DFT results

Experimentally, Al0.5In0.5N (alloy, wurtzite, P63mc) has an optical gap of 2.56 eV (film, sputtered on sapphire, degenerate n-type 10^20-10^21 cm-3, Burstein-Moss shifted).
Q: What does DFT-PBE give for InAlN2 in P3m1 (+1.5% uniaxial strain along [0001], other dimensions held)?
A: The calculated Eg^dir is 0.765 eV.

Task: estimate the PBE+D3(BJ) result for As2Sb2S3Se3 in R3m (at 1 gigapascals).
Answer: conduction-band effective mass 0.55 m₀

Q: What does hybrid DFT (HSE06) give for In2GaAl2P5 in R3m (+1.2% uniaxial strain along [1-100])?
A: The calculated Eg^dir is 1.922 eV.

Q: What does DFT-PBEsol give for AuAgSn3 in C2?
A: The volume per atom is 23.7 Å^3/atom.

Task: estimate the revTPSS result for RuCo2NiSi8 in P2/m (remark: doubtful: it includes the strain energy of another functional's geometry).
Answer: formation energy from the elements -0.46 eV/atom

Q: What does DFT-PBEsol give for LiPd in P-6m2?
A: The mean density of states in a window of roughly ±0.2 eV centred on EF is 0.331 states/eV per atom, the mean magnitude of the group velocity on the Fermi surface is 7.451 10⁵ m/s, the GH is 38.74 GPa, the VRH-averaged elastic modulus E is 102.0 GPa, the second-order elastic constant C11 is 190.5 GPa and the second-order elastic constant C12 is 92.33 GPa.

Q: What does DFT-PBE give for Co3Ni2Si10 in C2/m (shear strain of +2.25% between the [010] and [001] directions)?
A: The mean density of states in a window of roughly ±0.4 eV centred on EF is 0.207 states/eV per atom.

Q: What does HSE06@PBE give for ordered AlSe0.5S0.5 in Pmn2_1 (+1.6% axial strain in the [100] direction)?
A: The calculated Eg^dir is 2.425 eV.